Q: What does PBEsol+DMFT give for substitutional As on the Ni site (As_Ni) (site 2 of 2) in alpha-NiMoO4 (1 in 4)?
A: The largest lasting moment of a d shell in the paramagnet is 1.856 μB and the largest instantaneous moment of a d shell is 1.907 μB.